monoclinic AuCu2RbS2 [C2/m] was studied in r2SCAN+rVV10, where its mean Bader basin volume (Rb) equals 27.2 Å³, its mean Bader basin volume (Cu) equals 17.5 Å³, its mean Bader basin volume (Au) equals 29.6 Å³ and its mean Bader basin volume (S) equals 27.5 Å³. tetragonal AuNi3La2Ge4 [P-4m2] was studied in r²SCAN, where its mean Bader charge (La) equals 1.55 e, its mean Bader charge (Ni) equals -0.38 e, its mean Bader charge (Au) equals -0.86 e and its mean Bader charge (Ge) equals -0.28 e. tetragonal InMn2O4 [I41/amd] was studied in r2SCAN+U, where its energy of formation equals -1.93 eV per atom. La2AgIrO6 [R-3] was studied in r²SCAN, where its mean Bader charge (Ag) equals 0.73 e, its mean Bader charge (La) equals 2.16 e, its mean Bader charge (Ir) equals 1.94 e and its mean Bader charge (O) equals -1.17 e.